Simulation summary

rhombohedral IrMgF₆ (space group R3̄)
functional: derived from the RPA on formation and cohesion (on r2SCAN's orbitals)
RPA-calculated energy of formation per atom of fluorine: -3.08 eV